[optB88-vdW] MgGeO2 (P4mm): average electron effective mass = 0.61 m₀
[LDA] vacancy-ordered double perovskite Cs2TeCl6, +2% (001) biaxial strain, out-of-plane dimension fixed: average electron effective mass = 0.67 m₀
[SCAN] ordered Li3P0.5As0.5 (P-6m2), +4.5% (10-10) biaxial strain, out-of-plane dimension fixed: average electron effective mass = 0.32 m₀
[LDA] TiK2Cl6 (P21/c) (remark: doubtful): average electron effective mass = 3.13 m₀
[PW91] AgLi2Cl3 (Immm), (100)-plane biaxial strain: +1.6%: average electron effective mass = 0.44 m₀
[PW91] GeSi2O6 (C2), -1.6% uniaxial strain along [001]: average electron effective mass = 0.57 m₀
[PBEsol] Hf2InLiO6 (Pmm2): average electron effective mass = 0.54 m₀
[LDA] ordered Al0.5In0.5GaS3 (R3), uniaxial [11-20] strain of +1.5%: average electron effective mass = 0.11 m₀
[r2SCAN] ScYO3 (R-3c): average electron effective mass = 0.72 m₀
[LDA] Mo2S3Se (P3m1): average electron effective mass = 0.67 m₀
[r2SCAN] Sc2InAl3Mg3O12 (Cm), +1.5% biaxial strain in the (001) plane: average electron effective mass = 0.43 m₀
[LDA] ordered Mg0.2Zn0.8O (R3m): average electron effective mass = 0.17 m₀